Simulation summary

1. La₂ScAlO₆ [R3̄]: LAK (remark: doubtful: the cell and its end members may not have kept one structure) formation energy referenced to the R3̄c phases of LaAlO₃ and LaScO₃ 9.852 meV/atom